Calculated properties

Compound & Method & Remark & Electronic energy of reaction [eV] & Reaction free energy at 200 °C with each gas at 1 bar [eV] & Reaction free energy at 300 °C with each gas at 1 bar [eV] & Reaction free energy at 400 °C with each gas at 1 bar [eV] \\
\hline
reaction Cu(P(CH3)3)Cp(g) + 23/2 O3(g) → Cu(s) + P(CH3)3(g) + 4 CO2(g) + CO(g) + 23/2 O2(g) + 5/2 H2O(g) & r2SCAN+rVV10//rev-vdW-DF2 & this method missed its lab check, putting depositions too far uphill & -44.03 & -49.03 & -50.10 & -51.14 \\